| Formula | Symmetry | System | Functional | Remark | Result |
|---|---|---|---|---|---|
| TaOsAgO6 | P312 | -1% biaxial strain in the (0001) plane | DFT (r2SCAN) | - | net spin moment 0.22 μB/atom |
| NpPd5Al2 | I4/mmm | - | optB86b-vdW | not the ground state | N(E) within ~0.2 eV of E_F 0.894 states/eV per atom; spin polarisation of the electronic states near the Fermi level 74.49 %; largest local magnetic moment (spin contribution) 3.464 Bohr magnetons |